{"compound": "triclinic Al2InYSc2N6", "space_group": "P1", "system": "substitutional C impurity at the N site (site 2 of 6), 5.56% C substitution", "method": "HSE03", "calculated widest gap near the Fermi level [eV]": 1.705, "calculated gap between filled and empty levels [eV]": 1.335, "net spin moment of the cell [μB]": 1, "largest spin moment on one atom [μB]": 0.411}
{"compound": "monoclinic CdZn4S3Se2", "space_group": "Cm", "method": "DFT (PBE)", "volume [Å³ per atom]": 22.6}
{"compound": "(100)-oriented tetragonal LiSbTe2 surface", "space_group": "P-421m", "system": "7.3 Å thin film", "method": "hybrid DFT (HSE06)", "calculated smallest direct gap [eV]": 1.455}
{"compound": "hexagonal MoTaS4", "space_group": "P-6m2", "system": "neutral S vacancy (next to 3 Ta), 24-atom supercell, elemental reference states", "method": "DFT-LDA", "remark": "doubtful: it includes the strain energy of another functional's geometry", "defect formation energy [eV]": 3.06}
{"compound": "monoclinic Sn2TeS2Se", "space_group": "Cm", "system": "2D slab, 1L", "method": "PBE+D3(BJ)", "density of states within about 0.2 eV of the Fermi level [states/eV per atom]": 0.198}
{"compound": "arsenic nitride", "system": "2D slab", "method": "hybrid DFT (HSE06)", "electron affinity [eV]": 2.85}
{"compound": "monoclinic MoWSTeSe2", "space_group": "Pm", "method": "PET-OMAD-S+D3(BJ) (machine-learned potential)", "bulk modulus [GPa]": 69}
{"compound": "(11-20)-oriented trigonal ZnCdTe2 surface", "space_group": "P3m1", "system": "4.5 Å thin film", "method": "HSE06@PBE", "calculated band gap [eV]": 3.11}
{"compound": "tungsten dioxide", "system": "(100)-oriented slab, ~10 Å thick", "method": "DFT (PBE)", "density of states within about 0.2 eV of the Fermi level [states/eV per atom]": 0.335}
{"compound": "monoclinic TiZrSe2Te2", "space_group": "Pm", "system": "2D slab, 1L", "method": "DFT-LDA", "remark": "doubtful", "density of states within about 0.2 eV of the Fermi level [states/eV per atom]": 0.298}
{"compound": "(100)-oriented monoclinic Cu3Ni2 surface", "space_group": "C2/m", "system": "7.2 Å thin film", "method": "DFT-LDA", "remark": "doubtful: it includes the strain energy of another functional's geometry", "surface energy [J/m²]": 3.05}
{"compound": "(010)-oriented orthorhombic MoW4 surface", "space_group": "Fmmm", "system": "6.7 Å thin film", "method": "optB88-vdW", "remark": "doubtful: it includes the strain energy of another functional's geometry", "surface energy [J/m²]": 3.49}
{"compound": "tetragonal YGdN2", "space_group": "P4/mmm", "method": "MACE-MPA-0 (machine-learned potential)", "remark": "without LO-TO splitting", "top optical phonon [cm⁻¹]": 419}
{"compound": "monoclinic yttrium tantalate", "space_group": "P21", "method": "SevenNet-0 (machine-learned potential)", "bulk modulus [GPa]": 158}
{"compound": "monoclinic Hf5C2N3", "space_group": "C2/m", "system": "substitutional S impurity at the C site, sublattice concentration 1/6", "method": "DFT (r2SCAN)", "substitution energy [eV]": 0.55}
{"compound": "Janus PtSSe", "space_group": "P3m1", "system": "sheet, 1 layer", "method": "DFT-LDA", "calculated smallest direct gap [eV]": 1.615}
{"compound": "monoclinic SnGe3", "space_group": "C2/m", "method": "DFT (PBEsol)", "lattice constant a [Å]": 13.87, "lattice constant b [Å]": 4.147, "lattice constant c [Å]": 7.268, "density [g/cm³]": 5.430, "mean distance to the nearest neighbour [Å]": 2.519, "β of the conventional cell [°]": 99.93}
{"compound": "orthorhombic Hf2ZrO6", "space_group": "C222", "method": "DFT (r2SCAN)", "volume [Å³ per atom]": 24.7}
{"compound": "(010)-oriented orthorhombic TiGeO4 surface", "space_group": "Cmmm", "system": "9.6 Å thin film", "method": "SevenNet-0 (machine-learned potential)", "surface energy [J/m²]": 0.83}
{"compound": "triclinic Mg2CaSrO8", "space_group": "P-1", "method": "DFT (PBEsol)", "hole mass (harmonic mean over directions) [m_e]": 1.351, "shear modulus (Hill average) [GPa]": 37.94, "Young's modulus (Hill average) [GPa]": 101.9, "highest zone-centre vibration of the computed cell [cm⁻¹]": 911.5, "energy of mixing from CaMgO4 and SrMgO4 in the P21/c structure [meV/atom]": 3.254, "Poisson's ratio (Hill average)": 0.343}
{"compound": "orthorhombic Sn2S3Se", "space_group": "Imm2", "system": "substitutional Sb impurity at the S site (site 2 of 3), sublattice concentration 1/12", "method": "DFT (r2SCAN)", "lattice constant a [Å]": 7.444, "lattice constant b [Å]": 7.529, "lattice constant c [Å]": 10.73, "mean distance from the doped site to its 3 nearest neighbours [Å]": 2.930, "change in volume per atom [%]": 1.974}
{"compound": "orthorhombic NbTa3O10", "space_group": "Amm2", "system": "substitutional As impurity at the O site (site 3 of 6), sublattice concentration 1/20", "method": "DFT (PBEsol)", "net spin moment of the cell [μB]": 1, "largest spin moment on one atom [μB]": 0.361}
{"compound": "FeSi-type RuSi", "space_group": "P213", "system": "(001) surface, 16.6 Å film", "method": "r2SCAN+D3(BJ)-ATM", "work function [eV]": 4.67}
{"compound": "Bi3SbSe6", "system": "neutral Se vacancy (site 2 of 6) in a sheet, 20-atom cell", "method": "PBE+D3(BJ)", "remark": "doubtful", "ionization potential [eV]": 5.08}
{"compound": "In2SeS", "space_group": "Pm", "system": "sheet, 2 layers", "method": "PBEsol+D3(BJ)", "electron affinity [eV]": 4.67}
{"compound": "monoclinic Sn4Se3S5", "space_group": "Cm", "system": "2D slab, 1L", "method": "PBE+D3(BJ)", "remark": "doubtful", "electron affinity [eV]": 5.30}
{"compound": "monoclinic SnSi7C8", "space_group": "Pm", "method": "MACE-MPA-0 (machine-learned potential)", "shear modulus (Hill average) [GPa]": 140.6, "Young's modulus (Hill average) [GPa]": 342.1, "Poisson's ratio (Hill average)": 0.216, "Vickers hardness (empirical estimate) [GPa]": 21.23}
{"compound": "(110)-oriented tetragonal AlGaCo2 surface", "space_group": "P4/mmm", "system": "8.0 Å thin film", "method": "DFT-LDA", "density of states within about 0.2 eV of the Fermi level [states/eV per atom]": 0.738}
{"compound": "(010)-oriented orthorhombic titanium monosilicide surface", "space_group": "Cmmm", "system": "6.1 Å thin film", "method": "DFT (PBE)", "remark": "doubtful: it includes the strain energy of another functional's geometry", "surface energy [J/m²]": 1.08}
{"compound": "(100)-oriented orthorhombic Si2CGe surface", "space_group": "Pmn21", "system": "8.5 Å thin film", "method": "revPBE+D3(BJ)", "electron affinity [eV]": 4.33}
{"compound": "monoclinic Zn2Cd2Se3Te", "space_group": "Cm", "method": "PET-OMAD-S (machine-learned potential)", "lowest optical phonon at the zone centre (negative if imaginary) [cm⁻¹]": 28.02}
{"compound": "trigonal Pb2AlCo2", "space_group": "P-3m1", "method": "SevenNet-l3i5 (machine-learned potential)", "bulk modulus [GPa]": 43}